Simulation summary

TiMoS4 (space group P-6m2, No. 187), uniaxial strain ∥ [1-100]: +1.5%, transverse dimensions constant by LAK (remark: doubtful: the average over energy may be far from the value at the Fermi level itself, and can even change the other way) -> electronic density of states near the Fermi level (within about 0.2 eV) 0.145 states/eV per atom
ordered Ge0.125Si0.875C (space group P3m1, No. 156) by PET-OMAD-S (machine-learned potential) -> atomic volume 10.5 A^3/atom
Ga3V3N8 (space group P-6, No. 174), ε_[11-20] = +0.8%, uniaxial by PBEsol -> c-axis lattice parameter 3.132 angstrom, volumetric mass density 4.370 g/cm3, ⟨d_NN⟩ 1.790 angstrom, shortest V–neighbor distance in the first coordination shell 1.731 angstrom, longest V–neighbour distance in the first coordination sphere 1.869 angstrom, average lateral strain -0.302 %
orthorhombic Ni2Si by SevenNet-0 (machine-learned potential) -> ΔE_f -0.56 eV atom⁻¹ [measured: formation enthalpy = -132 kJ/mol (anti-PbCl2 type, low-temperature form, 298 K)]
ordered CuScS1.5Se0.5 (space group C2, No. 5) by PBEsol (remark: doubtful) -> directional harmonic mean hole mass ⟨1/m_h*⟩⁻¹ 1.508 m₀
Zr4Co2In5 (space group P2/m, No. 10), (001) biaxial strain, ε = -1.5% by PBE -> atomic volume 20.3 A^3/atom
Ge2Sc2Te5 (space group P-3m1, No. 164), P-3m1 chemical order, 0% hetero-pairs by PBE (remark: doubtful: it includes the strain energy of another functional's geometry) -> energy measured from that of the P-3m1 ordering with an unlike-pair fraction of 29% 85.05 meV/atom
ZrPtSe2Te2, sheet, +1.5% biaxial strain in its plane by WC (remark: doubtful) -> conduction band minimum below the vacuum level 4.58 eV
TaMo3S7Te (space group Cm), -1.5% biaxial strain in the (100) plane by LDA (remark: doubtful) -> electronic density of states near the Fermi level (within about 0.4 eV) 0.266 states/eV per atom
Cd2SSe (space group P3m1) by SevenNet-0 (machine-learned potential) -> isotropic shear modulus μ (Hill approximation) 14.29 GPa, VRH-averaged elastic modulus E 38.95 GPa, elastic modulus C11 67.08 GPa, elastic modulus C12 40.21 GPa, elastic modulus C13 34.24 GPa, elastic modulus C33 75.14 GPa
CaMgW2S8 (space group I-4) by PBEsol -> ΔE_f -0.70 eV atom⁻¹
MgMn6Sn6 (space group P6/mmm) by CHGNet 0.3.0 (machine-learned potential) -> atomic volume 17.8 A^3/atom